{"formula": "SrIr2", "sg": "Fd-3m", "case": "neutral N interstitial, 24-atom cell", "xc": "DFT (r2SCAN)", "largest displacement of a host atom [Å]": 0.340}
{"formula": "WP2", "sg": "No. 36", "case": "neutral V_P defect (5-fold site), 36-atom cell", "xc": "DFT (PBEsol)", "largest displacement of a host atom [Å]": 0.140}
{"formula": "rock-salt MgS", "case": "neutral S_i defect, 32-atom cell", "xc": "DFT (r2SCAN)", "largest displacement of a host atom [Å]": 0.964}
{"formula": "Ti3Co20B6", "sg": "No. 225", "case": "neutral B_Co defect (14-fold site), 29-atom cell", "xc": "DFT (PBE)", "largest displacement of a host atom [Å]": 0.105}